{"compound": "rhombohedral MgTiSn(PO4)3", "space_group": "R3c, #161", "method": "r2SCAN+U", "⟨q_Bader⟩(Mg) [e]": 1.80, "⟨q_Bader⟩(Ti) [e]": 2.16, "⟨q_Bader⟩(Sn) [e]": 2.75, "⟨q_Bader⟩(P) [e]": 3.91, "⟨q_Bader⟩(O) [e]": -1.54}
{"compound": "orthorhombic Y2ZrS5", "space_group": "Cmcm, #63", "method": "r2SCAN+rVV10 shifted to the HSE06 gap", "index of refraction along a at a wavelength of 589 nm": 2.54, "b-axis refractive index at 589 nm": 2.61, "refractive index along the c axis at 589 nm": 2.70}
{"compound": "trigonal Mg2CoBr6", "space_group": "P-31m, #162", "method": "r2SCAN+U+rVV10", "avg. Bader vol. (Mg) [Å³]": 5.8, "avg. Bader vol. (Co) [Å³]": 11.6, "avg. Bader vol. (Br) [Å³]": 35.0}
{"compound": "tetragonal RhGeRuO6", "space_group": "P42nm, #102", "method": "DFT-r2SCAN", "ρλ product along the least favorable axis [×10⁻¹⁶ Ω m²]": 120, "degree of transport spin polarisation [%]": 100}
{"compound": "cubic BiRhTe", "space_group": "P213, #198", "method": "DFT-r2SCAN", "nearest-neighbour Rh–Te distance [Å]": 2.68, "nearest-neighbour Bi–Rh distance [Å]": 2.75}
{"compound": "monoclinic Sr4GeTeI2", "space_group": "P2/m, #10", "method": "r2SCAN+rVV10", "E above hull [meV atom⁻¹]": 19, "cohesive energy of the solid [eV/atom]": 3.67, "crystallographic density D_x [g cm⁻³]": 4.40, "E_form (SOC) [eV/atom]": -1.503}
{"compound": "Hf3Mn2Si3", "space_group": "Cmcm", "method": "DFT-r2SCAN", "average volume per atom [Å^3/atom]": 16.0}
{"compound": "KSnO(AsO4)", "space_group": "Pna21", "method": "DFT-r2SCAN", "⟨q_Bader⟩(K) [e]": 0.89, "⟨q_Bader⟩(Sn) [e]": 2.63, "⟨q_Bader⟩(As) [e]": 2.85, "⟨q_Bader⟩(O) [e]": -1.27}